{"formula": "wurtzite gallium nitride", "case": "Be_Ga-F_i, ground-state configuration in each charge state", "xc": "HSE06", "remark": "not checked against measurements", "ΔEf (q = 0) at a hydrostatic volume change ΔV/V0 = -1.5% [meV]": 57, "ΔEf (q = 0) at a hydrostatic volume change ΔV/V0 = +1.5% [meV]": -59, "strain-induced shift in formation energy under -2% in-plane biaxial strain on (001), charge state q = 0 [meV]": 237, "strain-induced shift in formation energy under +2% in-plane biaxial strain on (001), charge state q = 0 [meV]": -235, "change in defect formation energy at -1% strain under uniaxial stress along [100] for charge state 0, most favorable orientation [meV]": -46, "change in defect formation energy at +1% strain under uniaxial stress along [100] for charge state 0, most favorable orientation [meV]": -86}
{"formula": "one Au atom adsorbed on the Pt(111) slab with an applied equibiaxial tensile strain of 3%", "xc": "transition-state theory on PBEsol", "remark": "not checked against measurements", "hopping rate per path in the easiest direction at 25 °C [s⁻¹]": 5.6e+07, "hopping rate per path in the easiest direction at 100 °C [s⁻¹]": 4.5e+08, "hopping rate per path in the easiest direction at 250 °C [s⁻¹]": 4.7e+09, "hopping rate per path in the easiest direction at 400 °C [s⁻¹]": 1.8e+10}
{"formula": "Al(dmap)(CH3)2 adsorbed on Al/Cu-terminated θ-CuAl2(101)", "case": "dmap: 1-dimethylamino-2-propoxide", "xc": "rev-vdW-DF2", "shortest O–Al bond length between adsorbate and surface [Å]": 1.89, "d_max(Al-C) within the adsorbate [Å]": 1.97, "longest C–C bond in the adsorbed species [Å]": 1.54, "d_Al–O of the adsorbed species [Å]": 1.88, "d_C–O of the adsorbed species [Å]": 1.47, "d_Al–N of the adsorbed species [Å]": 2.07}
{"formula": "bare, unpassivated (10-10) AlN", "case": "surface Al atom (bonded to 3 N, and to Co of the adsorbate; 0.1 Å above the adsorbate-free surface's top heavy atom) beside reacted dicobalt hexacarbonyl tert-butylacetylene (rearranged), at a coverage of 0.59/nm²", "xc": "HSE06 ΔSCF on r2SCAN+rVV10 geometries", "remark": "its lab check passed, but had no case like this; its calibration, in a metal, may not carry over; other products may be lower", "EB(Al 2p3/2) (adsorbate-free surface E_vac = 0, calibrated to one experimental line) [eV]": 78.53}